| crystal | space group | case | theory | remark | highest zone-center phonon frequency [cm-1] |
|---|---|---|---|---|---|
| spinel MgTi2O4 | - | ε_[001] = +2%, uniaxial | HSEsol | without LO-TO splitting | 652 |
| europium digermanide | I4/mmm | - | PET-OMat-S (machine-learned potential) | without LO-TO splitting | 243 |
| Li2BaHfO4 | I-42m | keeping the Li2BaTiO4 lattice | HSE06 | without LO-TO splitting | 714 |
| GaB2N2P | I-4m2 | under an applied pressure of 3 GPa | r²SCAN | without LO-TO splitting | 954 |
| InGa3AlSb5 | R3m | -1% biaxial strain in the (0001) plane | GAM | without LO-TO splitting | 298 |
| L12 TiIr3 | - | - | CHGNet 0.3.0 (machine-learned potential) | without LO-TO splitting | 131 |
| CoCu2Ag2 | P3m1 | under an applied pressure of 16 GPa | r²SCAN | without LO-TO splitting | 290 |
| Hg5Sn3Se8 | R-3m | - | PBEsol | without LO-TO splitting | 155 |